Calculated properties

[r2SCAN] amorphous InGaZnO4 (cooled at 270 K/ps), Zn atom (with a share of the trapped electrons; neighbours O at 1.91, 1.94 and 1.94 Å; nearest metal Zn at 2.42 Å; 3.64 Å from the defect) at interstitial H (charge -1; as a hydroxyl; nearest metals In at 2.7 Å, In at 2.8 Å, Ga at 3.2 Å, In at 3.5 Å and Zn at 3.5 Å) (remark: a learned potential made the glass; it may ionize in a larger cell; metals trap two of the electrons, and in HSE06 such forms are almost never as stable as charge +1): Δns in the atomic sphere relative to the same atom without the defect = 0.05